DFT results

| compound | space group | method | reflectance (450 nm) [%] | reflectance (550 nm) [%] | reflectance (633 nm) [%] | reflectance (650 nm) [%] |
|---|---|---|---|---|---|---|
| NbNiPd2 | Pmmn | r2SCAN | 60 | 59 | 60 | 60 |
| La3Au2Zn3 | Cmcm | r2SCAN | 50 | 59 | 65 | 66 |